| formula | symmetry | theory | result |
|---|---|---|---|
| AuMg6Li2 | P-3m1, no. 164 | r2SCAN meta-GGA | dNN(Mg–Au) 2.76 Å; dNN(Li–Mg) 2.79 Å; nearest-neighbour Mg–Mg distance 2.91 Å |
| Ga2Co3V3 | R3m, no. 160 | r2SCAN meta-GGA | dNN(Co–Ga) 2.43 Å; dNN(V–Co) 2.44 Å; nearest-neighbour V–V distance 2.53 Å |
| NaSbCO7S | P2_1, no. 4 | r2SCAN meta-GGA | dNN(C–O) 1.21 Å; dNN(S–O) 1.45 Å; dNN(Sb–O) 2.03 Å; dNN(Na–O) 2.23 Å |
| PbAg2Cs3F9 | P-3m1, no. 164 | r2SCAN meta-GGA | dNN(Ag–F) 2.25 Å; dNN(Pb–F) 2.29 Å; dNN(Cs–F) 3.10 Å |
| TmErO2S | P3m1, no. 156 | r2SCAN meta-GGA | dNN(Tm–O) 2.22 Å; dNN(Er–O) 2.23 Å; dNN(Tm–S) 2.83 Å |
| CeAgCs2Cl6 | Fm-3m, no. 225 | r²SCAN+U | dNN(Ag–Cl) 2.72 Å; dNN(Ce–Cl) 2.74 Å; dNN(Cs–Cl) 3.86 Å |
| SrHgBe2F8 | C2/m | r2SCAN meta-GGA | dNN(Be–F) 1.55 Å; dNN(Hg–F) 2.21 Å; dNN(Sr–F) 2.46 Å |
| Bi5ZnSr8 | I-4, no. 82 | r²SCAN+rVV10 | dNN(Sr–Bi) 3.34 Å; dNN(Sr–Zn) 3.46 Å |